Simulation summary

Within MACE-MPA-0 (machine-learned potential), CrCo (P4/mmm) is found to have a volume of 10.9 Å³ per atom. Within PET-OMat-S+D3(BJ) (machine-learned potential), neutral Vac_Te (site 5 of 6) in Bi₃SbTe₆ (Cm) (30-atom cell, from the pure elements) is found to have a defect formation energy of 1.97 eV. the NiAs-type CuSn(101̄0) surface (P6₃/mmc) (14.2 Å film) was studied in MACE-MPA-0 (machine-learned potential), where its surface energy equals 0.63 J/m². copper indium aluminum oxide (Cu₂InAlO₄) (P3̄m1) was studied in DFT (PBE), where its calculated widest gap near the Fermi level equals 0.629 eV and its calculated gap between filled and empty levels equals 0.629 eV.